DFT results

According to DFT-PBEsol, the MgCaSi2P4 (1 0 0) surface (space group I-4) (thickness t = 6.3 Å) has an electron affinity of 5.3 eV.

At the DFT-PBEsol level, the Sb_Ir defect in Al3Ir (space group P6_3/mmc) (25% Sb doping) shows a lattice constant a of 4.244 Å, a lattice constant c of 8.572 Å, a mean distance from the doped site to its 11 nearest neighbours of 3.257 Å and a change in volume per atom of 10.87 %.

At the DFT-PBEsol level, the (010) surface of Ge3SiC (space group Cm) (5.5 Å film) shows a computed smallest direct gap of 0.332 eV.

At the DFT-r2SCAN level, a 2D sheet of molybdenum ditelluride (space group P6_3mc) (3L) shows a computed band gap of 1.0 eV. Measurements on MoTe2 (phase not stated) find an optical gap of 1.1 eV (monolayer, approximate optical transition energy).

At the DFT-r2SCAN level, the PtMnBaO6 (11-20) surface (space group P312) (thickness t = 7.7 Å) shows a largest spin moment on one atom of 2.568 μB.

According to BEEF-vdW, the neutral V_Sb defect in GaTi5Sb2 (space group I4/mcm) (supercell size: 32 atoms, reference: pure elements) (remark: doubtful: it includes the strain energy of another functional's geometry) has a formation energy of 3.5 eV.

According to DFT (LDA), the Rb_Ba defect in ZrHfSrBaO6 (space group P2_1) (site fraction 1/4) (remark: doubtful: it includes the strain energy of another functional's geometry) has a substitution energy of 4.6 eV.

According to DFT-r2SCAN, the (001) surface of MgPd2 (space group Pnma) (16.2 Å film) has a density of states within about 0.2 eV of the Fermi level of 0.351 states/eV per atom.